Calculated properties

formula; method; result
oxygen chemisorbed on a one-atom-thick rhenium overlayer on platinum on the (111) face of gold at +2 percent strain; the mean of r2SCAN and BEEF-vdW; "O adsorption energy at 1/4 ML -4.22 eV; O adsorption energy from 1/4 to 1/2 ML -4.30 eV; O adsorption energy from 1/2 to 1 ML -2.07 eV; upright O vibration at 1/4 ML 373 cm⁻¹; energy of swapping the top two layers under oxygen 0.87 eV/atom"
O adsorbed on a Th/Pb/Th(111) sandwich structure strained by +2%; PET-MAD (a learned potential); "O adsorption energy at 1/4 ML -7.05 eV; O adsorption energy from 1/4 to 1/2 ML -6.73 eV; O adsorption energy from 1/2 to 1 ML -6.86 eV; upright O vibration at 1/4 ML 411 cm⁻¹"
oxygen on Ir(111) at +1.5% strain; the mean of r2SCAN and BEEF-vdW; "O adsorption energy at 1/4 ML -1.70 eV; change in work function at 1/4 ML 0.15 eV; upright O vibration at 1/4 ML 467 cm⁻¹; energy of swapping the top two layers under oxygen 0.00 eV/atom"
oxygen on Re_ML/Pt(111); r2SCAN (VASP); "O adsorption energy at 1/4 ML -3.65 eV; O adsorption energy from 1/4 to 1/2 ML -3.44 eV"
oxygen on Tc_ML/Pt(111); PET-MAD (a learned potential); "O adsorption energy at 1/4 ML -4.84 eV; O adsorption energy from 1/4 to 1/2 ML -4.43 eV; O adsorption energy from 1/2 to 1 ML -3.85 eV; upright O vibration at 1/4 ML 497 cm⁻¹"
oxygen on Pd(111) at +1.5% strain; PET-MAD (a learned potential); "O adsorption energy at 1/4 ML -2.33 eV; O adsorption energy from 1/4 to 1/2 ML -1.71 eV; O adsorption energy from 1/2 to 1 ML -0.362 eV; upright O vibration at 1/4 ML 449 cm⁻¹"
chemisorbed O on 1 ML Rh/Os(0001) strained by +1.6%; PET-MAD (a learned potential); "O adsorption energy at 1/4 ML -2.83 eV; O adsorption energy from 1/4 to 1/2 ML -2.36 eV; O adsorption energy from 1/2 to 1 ML -1.47 eV; upright O vibration at 1/4 ML 446 cm⁻¹"
oxygen adlayer on a Nb(110) slab strained by +4%; r2SCAN (VASP); "O adsorption energy at 1/4 ML -5.51 eV; O adsorption energy from 1/4 to 1/2 ML -5.09 eV; change in work function at 1/4 ML -0.26 eV; upright O vibration at 1/4 ML 474 cm⁻¹"
oxygen on Pt(111) at +8% strain; BEEF-vdW (VASP); "O adsorption energy at 1/4 ML -1.57 eV; O adsorption energy from 1/4 to 1/2 ML -1.19 eV; O adsorption energy from 1/2 to 1 ML -0.576 eV; change in work function at 1/4 ML 0.19 eV; upright O vibration at 1/4 ML 320 cm⁻¹"
oxygen adlayer on a V(110) slab strained by +1%; PET-MAD (a learned potential); "O adsorption energy at 1/4 ML -6.43 eV; O adsorption energy from 1/4 to 1/2 ML -5.77 eV; O adsorption energy from 1/2 to 1 ML -4.84 eV; upright O vibration at 1/4 ML 530 cm⁻¹"
oxygen adsorbed on Rh(111); r2SCAN (VASP, four layers); "O adsorption energy at 1/4 ML -2.08 eV; upright O vibration at 1/4 ML 484 cm⁻¹"
oxygen adlayer on a W(110) slab strained by +3%; PET-MAD (a learned potential); "O adsorption energy at 1/4 ML -4.92 eV; O adsorption energy from 1/4 to 1/2 ML -5.03 eV; O adsorption energy from 1/2 to 1 ML -4.44 eV; upright O vibration at 1/4 ML 477 cm⁻¹"